Calculated properties

MgAl₂GeN₄ (space group I4̄2m) by r²SCAN => largest shear thickness coupling k2 2.7 %, largest clamped film e31f 0.66 C/m², largest harvesting figure 5.7 GPa
Ba₂YFeO₆ (space group Fm3̄m), at T = 600 K by r2SCAN+U => cubic forces at classical thermal displacements percent of harmonic 22, four phonon percent of heat carrying phonons scattering 16, tunnelling percent of conductivity 11
Ca2FeSbO6 (space group P21/c) by r2SCAN+U and HSE06 => static dielectric constant 19.1
La3AlVS7 (space group P63) by r²SCAN => rms displacement at 298 K (La, c) 0.099 Å, rms displacement at 298 K (La, perpendicular to c) 0.088 Å, rms displacement at 298 K (Al, c) 0.081 Å, rms displacement at 298 K (Al, perpendicular to c) 0.095 Å, rms displacement at 298 K (V, c) 0.086 Å, rms displacement at 298 K (V, perpendicular to c) 0.082 Å